DFT results

Task: estimate the HSE06+D3(BJ)//r²SCAN+rVV10 result for 2-atom Bi nanocluster on adsorbate-free beta-Si3N4(0001) (lowest form found, unreacted with the surface) (remark: the same calculation in r2SCAN+rVV10 missed its lab check; the surface is metastable, as it has a lower form).
Answer: −E_form per atom of the adsorbed cluster, relative to isolated adatoms (positive = stable) 0.67 eV, detachment energy of one atom to an isolated adatom 1.34 eV and binding energy per atom relative to free atoms (positive = bound) 3.71 eV

Task: estimate the r²SCAN+rVV10 result for a 4-atom Fe cluster on Si(111), with one CH3 on each top Si atom (lowest form found, unreacted with the surface) (remark: this method missed its lab check; may include a change of the surface itself; an atom lies within the surface; the lowest form lies wholly beneath the top layer; the flat form isn't level).
Answer: −E_form per atom of the adsorbed cluster, relative to isolated adatoms (positive = stable) 0.19 eV, detachment energy of one atom to an isolated adatom 0.32 eV, ΔE per atom relative to bulk metal 1.48 eV, binding energy per atom relative to free atoms (positive = bound) 3.40 eV and fragmentation energy into adsorbed clusters of 2 and 2 atoms 0.35 eV